Task: estimate the TASK result for InAgGeS₄ (space group I4̄).
Answer: theoretical excess of the least direct gap over the band gap in TASK 0.10 eV

Task: estimate the TASK result for BaZn2P2 (space group I4/mmm).
Answer: theoretical excess of the least direct gap over the band gap in TASK 0.55 eV